DFT results

With PBE, we obtain for PtSeTe (112̄0) (space group P3m1) (3.9 Å film) (remark: doubtful: it includes the strain energy of another functional's geometry) a specific surface energy of 0.56 J/m2.

With r2SCAN, we obtain for the (11-20) surface of Lu (space group P63/mmc) (5.2 Å film) a mean density of states in a window of roughly ±0.2 eV centred on EF of 1.834 states/eV per atom.

With r2SCAN, we obtain for AlTaO₄ (100) (space group C2/m) (11.6 Å film) an electron affinity (EA) of 3.48 eV.

With PBEsol, we obtain for a (110) film of Ac (about 10 Å thick, with La for the outermost Ac) a work function φ of 2.98 eV.

With r2SCAN, we obtain for Ti2NbN3 (space group I4/mmm) a mean density of states in a window of roughly ±0.4 eV centred on EF of 0.427 states/eV per atom.

Calculations on an atomically thin sheet of CuSiO₃ (space group Pmma) (1 layer) with PBE+D3(BJ) (remark: not the ground state) yield an average distance from each atom to its closest neighbor of 1.709 Å, a thickness between the outermost atoms of 6.139 Å, a unit cell dimension a of 2.843 Å and a lattice parameter b of 6.704 Å.

With r2SCAN+D3(BJ), we obtain for 2H-WSSe a directionally averaged hole effective mass (harmonic mean) of 0.715 m_0.

Calculations on the (111) surface of Cu (space group Fm-3m) (12.4 Å film) with PBEsol yield a mean density of states in a window of roughly ±0.2 eV centred on EF of 0.311 states/eV per atom.

Calculations on the (010) surface of HfZrO4 (space group Pc) (10.6 Å film) with PBEsol yield an electron affinity (EA) of 3.09 eV.

With PBEsol, we obtain for Ga₂Ta₃ (100) (space group P4/mbm) (13.7 Å film) a specific surface energy of 2.96 J/m2.

With PBEsol, we obtain for Mg3Cu3Ag2 (space group C222) a mean density of states in a window of roughly ±0.4 eV centred on EF of 0.303 states/eV per atom and a mixing enthalpy with respect to C222 Mg₃Cu₅ and C222 Mg₃Ag₅ of 24.51 meV per atom.

Calculations on an atomically thin sheet of Zr₂Sn₂SSe₇ (space group Cm) (2 layers) with PBE+D3(BJ) yield a mean density of states in a window of roughly ±0.2 eV centred on EF of 0.195 states/eV per atom.

Calculations on a neutral Hg-site vacancy in Mg₂CdHgTe₄ (space group P1) (32-atom cell) with PBEsol yield an average nearest-neighbor outward relaxation at the defect site of -0.295 Å and a maximum displacement of a host atom from its unrelaxed position of 0.328 Å.

Calculations on Bi substituting for Sn in dolomite-type SrB2SnO6 (space group R-3) (1 in 4) with PBE yield a computed largest Eg near the Fermi energy of 2.580 eV and a computed ε(lowest unoccupied) − ε(highest occupied) of 0.122 eV.

Calculations on Hf replacing Zr in ordered Zr₀.₅Ti₀.₅N (space group R3̄m) (1 in 7) with WC yield a mean density of states in a window of roughly ±0.4 eV centred on EF of 0.388 states/eV per atom.

With LDA, we obtain for Al replacing Si (site 2 of 3) in ordered Ge₀.₇Si₀.₃ (space group Cm) (1 in 9) (remark: doubtful: it includes the strain energy of another functional's geometry) a substitution energy E_sub of 0.33 eV.

Calculations on the (100) surface of Mg5ZnO6 (space group C2/m) (19.0 Å film) with LDA+U (remark: doubtful: it includes the strain energy of another functional's geometry) yield a specific surface energy of 1.19 J/m2.

Calculations on O replacing N (next to 2 Ru and 4 V) in VRuN (space group I4̄m2) (1 in 10) with r2SCAN yield a unit cell dimension a of 4.025 Å, a c of 8.051 Å, a doped-site bond distance d_avg, averaged over the 6 nearest neighbours of 2.135 Å and a change in average atomic volume of 0.305 %.

Calculations on YCu (space group Pm3̄m) with PBEsol yield a volume per atom of 20.1 Å^3/atom.

Calculations on MgGePAs (112̄0) (space group R3m) (6.0 Å film) with PBE+D3 (remark: doubtful) yield a work function φ of 5.11 eV.

Calculations on Fe₂Ni (100) (space group C2/m) (18.4 Å film) with PBEsol yield a mean density of states in a window of roughly ±0.2 eV centred on EF of 0.955 states/eV per atom, a spin polarization P close to the Fermi level of -25.00 % and a maximum site-projected spin moment of 2.776 μB.

Calculations on Al4SbPAs2 (space group Pm) with PET-OMAD-S (machine-learned potential) yield a formation enthalpy of -0.35 eV per atom.

In experiments on MnB (Pnma), the band gap is 0 eV (a metal, no gap). Calculations on FeB-type MnB (space group Pnma) with revPBE yield a computed band gap Eg of 0.00 eV.

Calculations on a neutral Se-site vacancy (next to 3 W) in WSnS₂Se₂ (space group P3m1) (24-atom cell) with revPBE yield a mean density of states in a window of roughly ±0.4 eV centred on EF of 0.373 states/eV per atom.

Calculations on a film, in (111) orientation, of Ni₃Fe (about 8 Å thick, with Pd for the outermost Ni) with revPBE (remark: doubtful) yield a work function φ of 4.92 eV.

With HSE06@PBE, we obtain for an atomically thin sheet of SnPt₂S₆ (space group C2/m) (2 layers) a computed lowest direct bandgap of 2.351 eV.

Experimentally, In (tetragonal, In type, I4/mmm) has a work function of 4.08 eV. With r2SCAN+SOC, we obtain for bcc In (111) (7.7 Å film) a work function φ of 4.03 eV.

With PBE, we obtain for an atomically thin sheet of 2H-WTe₂ (2 layers) an electron affinity (EA) of 3.60 eV.

With PBEsol, we obtain for CuAu-ordered Ga₀.₅Al₀.₅As a unit cell dimension a of 4.012 Å and a c of 5.669 Å.

As measured, bulk YB4 (tetragonal, P4/mbm) has a band gap of 0 eV (a metal, no gap). With LDA, we obtain for YB₄ (100) (space group P4/mbm) (10.5 Å film) a computed band gap Eg of 0.00 eV.

With rev-vdW-DF2, we obtain for LaCu₂Ge₂ (100) (space group I4/mmm) (8.5 Å film) a work function φ of 4.02 eV.

With LDA, we obtain for ordered Mg₀.₅Zn₀.₅O (001) (space group I4₁/amd) (4.3 Å film) an electron affinity (EA) of 3.43 eV.